{"compound": "brannerite-type CuV2O6", "space_group": "C2/m", "method": "r2SCAN shifted to the HSE06 gap", "static index of refraction (electronic only)": 2.31, "high-frequency dielectric constant ε_∞": 5.33, "real part of the complex refractive index at 589 nm": 2.40, "long-wavelength birefringence": 0.225, "Δn(589 nm)": 0.257, "V_d": 19}
{"compound": "Mg3NiRh2In3", "space_group": "P-62m", "method": "r²SCAN", "G-modulus [GPa]": 38.2, "Young's modulus [GPa]": 102, "transverse contraction ratio": 0.33, "density ρ [g/cm3]": 7.24, "modulus of hydrostatic compression [GPa]": 96.3, "universal elastic anisotropy index": 0.14}
{"compound": "HfGa2Al3", "space_group": "P-4m2", "method": "r²SCAN", "ε_2^inter(3 eV)": 20, "ε_2^inter(5 eV)": 12}
{"compound": "TlSbH2F8", "space_group": "C2/m", "method": "r2SCAN with spin–orbit coupling", "r2SCAN band gap with spin-orbit coupling [eV]": 4.75}
{"compound": "Sr5Ga5Si", "space_group": "P-6m2", "method": "r²SCAN", "occupation n_4s per Ga atom": 1.2, "occupied Ga 4s band centre relative to E_F [eV]": -6.05, "occupation n_4p per Ga atom": 2.6, "occupied Ga 4p band centre relative to E_F [eV]": -2.50, "occupation n_3p per Si atom": 4.1, "occupied Si 3p band centre relative to E_F [eV]": -1.20}
{"compound": "La2Pt6As", "space_group": "C2/m", "method": "r²SCAN", "maximum ρλ over the transport axes [×10⁻¹⁶ Ω m²]": 28.6}
{"compound": "BaZnSi", "space_group": "P63/mmc", "method": "r²SCAN", "average Bader volume per Ba atom [Å3]": 28.5, "average Bader volume per Zn atom [Å3]": 21.3, "average Bader volume per Si atom [Å3]": 30.7}
{"compound": "C4H16CoN11O3", "space_group": "C2/c", "method": "r2SCAN+rVV10", "mean atoms-in-molecules (AIM) charge on Co [e]": 1.29, "mean atoms-in-molecules (AIM) charge on C [e]": 0.31, "mean atoms-in-molecules (AIM) charge on O [e]": -0.59, "mean atoms-in-molecules (AIM) charge on N [e]": -0.43, "mean atoms-in-molecules (AIM) charge on H [e]": 0.25}